Calculated properties

Crystal  Symmetry  System  Functional  Remark  Result  measured
ThSiS  I4/mmm  -  r2SCAN+rVV10  -  theoretical density 7.44 g/cm^3; ΔE vs. competing phases 7 meV atom⁻¹; E_coh 6.27 eV/atom; density of states at the Fermi energy 0.16 per eV per atom  ThSiS (tetragonal, P4/nmm): density 7.42 g/cm³ (powder, calculated from X-ray cell)
K₂C₂O₄  Pbam  -  derived from HSE06, and from the study of self-trapping (r2SCAN+rVV10, with the carrier's self-interaction removed), with any spin-orbit correction  -  theoretical band gap (including any spin-orbit correction) minus the self-trapped hole level depth 1.19 eV  -
chalcopyrite ZnSiAs2  I-42d  -  a search for surface states (r2SCAN)  may differ on a face or cut of like energy  theoretical surface electronic gap from a semilocal exchange-correlation functional 0.67 eV  -
half-Heusler ScPtSb  F-43m  start: r²SCAN  G₀W₀@r2SCAN  -  lowest direct r2SCAN+G0W0 bandgap 1.02 eV; G₀W₀/r²SCAN gap difference Eg(direct) − Eg(fundamental) 0.23 eV  -
W₂Si (tungsten silicide)  Fddd  (012) face  DFT (r2SCAN)  -  WF 4.53 eV  -
Mo₂C (molybdenum carbide)  P3̄1m  bismuth dissolved at low concentration  DFT (r2SCAN)  -  enthalpy of dissolution per Bi atom 4.98 eV; Bi dissolution enthalpy under solute-saturated conditions 4.98 eV; relaxation volume of the Bi solute 10.0 Å^3  -
intermetallic Y₃Pd₂Ag₃ (113)  Cmcm  -  r2SCAN+rVV10  -  surface energy γ 1.39 J m-2  -
Zn2Ge2AsP3  C2  -  DFT (r2SCAN)  -  bulk modulus B0 81 GPa  -